{"formula": "tetragonal GeO2", "case": "Al-for-Ge substitution next to a Si-for-Ge substitution (Al_Ge–Si_Ge), charge 0, spin 1/2, about Cs symmetry, nucleus: Ge with 6 O at 1.83 to 2.02 Å, 2.02 Å from the atom with the most spin", "xc": "HSE", "quadrupole coupling eQVzz/h of ⁷³Ge [MHz]": 26.1, "field-gradient asymmetry η": 0.52, "net spin on the atom (in its Voronoi cell) [electrons]": -0.008, "net s spin on the atom (in its PAW sphere) [electrons]": -0.002, "net p spin on the atom (in its PAW sphere) [electrons]": -0.006, "net d spin on the atom (in its PAW sphere) [electrons]": -0.002}